## orthorhombic Ca1 Si1 (space group Cmcm), 0.2 atomic percent excess silicon
RPBE + transition-state theory with r2SCAN vibrations results
remark: the same calculation in r2SCAN missed its lab check on diffusion in compounds; a lower path may exist
local Arrhenius slope −k<sub>B</sub> ∂ln D/∂(1/T) at 300 °C for net-transport, non-tracer D of Ca along c: 0.81 eV
log10 D_Ca (cm²/s) at 100 °C, ∥ c, net transport, not tracer: -16.9
log10 D_Ca (cm²/s) at 300 °C, ∥ c, net transport, not tracer: -13.1
log10 D_Ca (cm²/s) at 400 °C, ∥ c, net transport, not tracer: -12.0

## CaSi2 (space group R-3m), 0.2 at.% excess Si
PBEsol + transition-state theory with r2SCAN vibrations results
remark: the same calculation in r2SCAN missed its lab check on diffusion in compounds; a lower path may exist
local Arrhenius slope −k<sub>B</sub> ∂ln D/∂(1/T) at 300 °C for net-transport, non-tracer D of Ca along c: 4.93 eV
log10 D_Ca (cm²/s) at 100 °C, ∥ c, net transport, not tracer: -65.0
log10 D_Ca (cm²/s) at 300 °C, ∥ c, net transport, not tracer: -41.8
log10 D_Ca (cm²/s) at 400 °C, ∥ c, net transport, not tracer: -35.4